According to r²SCAN+rVV10, polar orthorhombic (Pca21) ZrO2 with Mg on 3.12% of the cation sites and compensating vacancies on 1.56% of the O sites (εxx = εyy = +3% referred to the polar phase's (001) plane, this phase's own lowest-energy orientation, one SQS realization, Zr31MgO63) (remark: not checked against measurements) has a calculated band gap Eg (counting any defect levels) of 4.05 eV.
At the PBEsol level, B20 cobalt monosilicide (remark: not checked against measurements) shows a SF, summed over both spins of 3.08 Å⁻², a mean Fermi velocity vF of 1.78 ×10⁵ m/s and a g(EF), electronic density of states per atom at the Fermi level of 0.158 states/(eV atom).
According to PBE0-D3(BJ)/SMD//B3LYP-D4, the cleavage of the Si–Sn bond by HF in water for the SiH3-SnH3 cluster model of SiGeSn (with 3 extra explicit water molecules and 1 M etchant, via an associative route) (remark: this method missed its lab check; the change with temperature is unreliable; rough, as its top isn't a saddle) has a log10 of the Eyring rate constant per bond (s⁻¹) at 80 °C and 1 M etchant of -1.1.
According to HSE06, NiScSi3 (Cmmm, #65) (DFT-r2SCAN optimised structure, c0 < a0 < b0) has a (ρ₀λ)_a, constant mean free path of 14.2 ×10⁻¹⁶ Ω m², a (ρ₀λ)_b, constant mean free path of 49.5 ×10⁻¹⁶ Ω m², a ρ₀λ product along c (constant mean free path approximation) of 15.0 ×10⁻¹⁶ Ω m² and a ρ×λ figure of merit (constant mean free path, from the isotropic average of the conductivity tensor) of 19.1 ×10⁻¹⁶ Ω m².
At the PBEsol level, AlN (wurtzite), Gd content 8.33% of cation sites (zero external stress, single Al44Gd4N48 SQS cell, lowest-lying free (unconstrained) switching path found, 48-f.u. cell) (remark: not checked against measurements) shows a polarization reversal barrier of 70.4 meV per formula unit.
According to transition-state theory on HSE06-D3(BJ)//r²SCAN+rVV10, (benzene)(1,3-cyclohexadiene)ruthenium adsorbed on amorphous WO3 with 4.1 OH per nm² (a model of tungsten's native oxide) (1.46 nm² cell, gas at 10 Pa) (remark: not checked against measurements; one patch of a glass that a learned potential made) has a log10 of the equilibrium fractional coverage of the molecular (non-dissociated) precursor state at 250 °C, ignoring its reactions of -6.4.
At the r²SCAN+rVV10 level, one H2O molecule in a-Al2SiO5 (transition-state structure in a ring of 4 Al, 2 Si and 6 O atoms at the bottleneck of a single cell, with a closest contact of 1.48 Å (H–O), centered 1.54 Å from the nearest atom in the unperturbed amorphous network) (remark: a learned potential made the glass; bonds of the glass change; for the intact gas, which may also react with the glass; a lower path may be missing) shows a molecular Bader charge of -0.06 e, a r_max (longest bond in the molecule) of 1.004 Å, a max. atomic displ. (host atoms) of 0.90 Å and an energy cost of deforming the glass of 1.73 eV.
According to r2SCAN, an O atom (bonded to 1 Ga and 2 Zn; 2.72 Å from the defect) at an O vacancy holding one H (charge +1; as H on metal; the missing O was bonded to 2 Ga and 2 Zn; nearest metals Ga at 1.7 Å, Zn at 2.5 Å, Zn at 2.7 Å, Zn at 3.4 Å and Ga at 3.6 Å) in amorphous Ga-Zn oxide (Ga:Zn = 1:2) (remark: such values missed their lab check; a learned potential made the glass; includes a lasting rearrangement of the glass) has a ¹⁷O QCC (C_Q) of 5.10 MHz and an electric-field-gradient (EFG) asymmetry η of 0.64.
At the HSE06 on r²SCAN+rVV10 geometries level, an isolated slab with 8 metal-atom layers built from bulk ferroelectric Pca21 ZrO2 in the (001) orientation (after in-plane cell relaxation, using pre-relaxation areas, no surface passivation, c as polar axis, P+ and P− faces as cut) (remark: not checked against measurements; the film left that phase as it relaxed, and what it became depends on the search) shows a slab energy in excess of the bulk crystal divided by the total area of both surfaces of 1.020 J m⁻², an energy measured from that of the bulk P21/c monoclinic structure of 275.1 meV per cation and a vacuum level difference between the polar faces (positive minus negative) of 0.00 eV.
According to HSE06 + transition-state theory with r²SCAN prefactors, interstitial H in amorphous In-Ga-Zn oxide (In:Ga:Zn = 2:1:1) (171-atom sample no. 5) (remark: a learned potential made the glass; the activation energy is too high, to judge by measurements) has a common logarithm of the defect's diffusion coefficient in cm² s⁻¹, charge state +1, 100 °C of -22.3, a common logarithm of the defect's diffusion coefficient in cm² s⁻¹, charge state +1, 200 °C of -17.8, a common logarithm of the defect's diffusion coefficient in cm² s⁻¹, charge state +1, 300 °C of -14.9 and a common logarithm of the defect's diffusion coefficient in cm² s⁻¹, charge state +1, 400 °C of -12.9.
According to transition-state theory on r²SCAN+rVV10, one He atom in amorphous TiO2 (remark: not checked against measurements; a learned potential made the glass; uncertain by an order of magnitude or more; a real film may be far more permeable; in some cells what the saddle joins is unconfirmed, or the barrier is only a lower bound for its path) has a log10 permeability in mol/(m s Pa) at 25 °C (dilute-gas limit, median of 5 cells) of -35.6, a log10 permeability in mol/(m s Pa) at 200 °C (dilute-gas limit, median of 5 cells) of -27.3 and a log10 permeability in mol/(m s Pa) at 400 °C (dilute-gas limit, median of 5 cells) of -23.1.
According to CCSD(T)//ωB97X-D3(BJ), the gas-phase dissociative ionization e⁻ + CrOCl3 → CrOCl2 + Cl⁺ + 2 e⁻ (remark: not checked against measurements; some of this molecule's thresholds have a large triples correction) has a thermochemical threshold at 0 K of 15.26 eV.
According to r²SCAN+rVV10//rev-vdW-DF2, *MoF6 → *MoF5 + *F on Mo(110) predosed with silicon to 10.7 atoms nm⁻² (1.12 nm² surface supercell) (remark: the same calculation in rev-vdW-DF2 missed its lab check on clean surfaces' barriers; the surface itself rearranges; only an estimate, as no saddle converged; the clean surface's value is doubtful; further bonds break past the saddle) has a change in transition-state energy from the clean surface, with both energies relative to the gas of 0.16 eV.
According to r2SCAN, Ni4ScAs2 (P4_2/mnm, #136) (r2SCAN-relaxed structure) has a mean Fermi velocity vF of 3.01 ×10⁵ m/s.
At the r²SCAN + Boltzmann transport with a constant mean free path level, InNi2Ti2 (P4_2/mnm, #136) (r2SCAN-relaxed structure) (remark: this method missed its lab check; so anisotropic that a polycrystal's value can lie far from the mean) shows a Hall carrier concentration nH at 295 K (from the magnitude of the mean RH) of 1.19 ×10²² cm⁻³ and a ratio of Hall mobility to mean free path (in nm) at 295 K of 3.26 cm²/(V s).
At the transition-state theory on rev-vdW-DF2//r²SCAN+rVV10 level, butanethiol adsorbed on adsorbate-free (111) surface of CoSi2 whose outermost trilayer is Si-Co-Si (in-plane cell area 1.10 nm², pressure of the gas 10 Pa) (remark: not checked against measurements) shows a log10 of the equilibrium fractional coverage of the molecular (non-dissociated) precursor state at 250 °C, ignoring its reactions of -3.8.